At the DFT-LDA level, trigonal GaIn3N3As in P3m1 shows an enthalpy of formation of -0.1 eV per atom.

According to HSE06 hybrid DFT, trigonal intermetallic Ag4In3Sn3 in P3m1 (remark: doubtful: it includes the strain energy of another functional's geometry) has an enthalpy of formation of 0.0 eV per atom.

At the r2SCAN meta-GGA level, Hf2Pt2GaBi in P-4m2 shows an enthalpy of formation of -0.9 eV per atom.

According to r2SCAN meta-GGA, trigonal YbZn2P2 (ytterbium zinc phosphide) in P-3m1 has an enthalpy of formation of -0.9 eV per atom.

According to AM05, Rh4CoSi2 in R-3m (remark: doubtful: it includes the strain energy of another functional's geometry) has an enthalpy of formation of -0.6 eV per atom.

According to PET-OMAD-S (machine-learned potential), rhombohedral intermetallic La4RhAg2In in R-3m has an enthalpy of formation of -0.5 eV per atom.

According to r2SCAN meta-GGA, Sr8RuRhO12 in R-3 has an enthalpy of formation of -2.6 eV per atom.

According to HSE06 hybrid DFT, rhombohedral LiAg2MoO3F3 in R3 has an enthalpy of formation of -1.8 eV per atom.

According to PET-OMAD-S (machine-learned potential), Sc5Sb4Se in I4/m has an enthalpy of formation of -1.1 eV per atom.

At the MACE-MPA-0 (machine-learned potential) level, rhombohedral NaLiGe2Cl6 in R3 shows an enthalpy of formation of -1.3 eV per atom.

According to DFT (PBEsol), Y4Ga5Ge in C2/m has an enthalpy of formation of -0.6 eV per atom.

At the DFT (PBEsol) level, orthorhombic intermetallic RhIrAl in Fmmm shows an enthalpy of formation of -0.3 eV per atom.

According to HSE06 hybrid DFT, monoclinic In3NAsSb in Cm (Cm order with 56% unlike pairs) (remark: doubtful: it includes the strain energy of another functional's geometry) has an enthalpy of formation of 0.1 eV per atom.

According to PET-OMat-S (machine-learned potential), tetragonal intermetallic TbPdAl5 in P4/mmm has an enthalpy of formation of -0.5 eV per atom.

At the TPSS level, orthorhombic ordered Ge0.5Si0.5C in Pmm2 shows an enthalpy of formation of 0.6 eV per atom.

At the PET-MAD-S 1.6 (machine-learned potential) level, MgTi2B6 in P6/mmm shows an enthalpy of formation of -0.8 eV per atom.